HfTiZn$_2$ (Fm$\bar{3}$m), $\mathrm{V_{Hf}}$[0] center, 32-atom cell, from the pure elements by DFT (PBEsol) => defect formation energy 1.80 eV